Computed values

At the r2SCAN+rVV10 level, monoclinic La₂TiWS₆ (lanthanum titanium tungsten sulfide) (space group P2₁/m, #11) shows a density of 5.88 g/cm^3, a formation energy ΔE_cp relative to the most competing phases of 79 meV/atom, an E_coh of 5.84 eV/atom and a density of states at the Fermi level of 0.09 per eV per atom.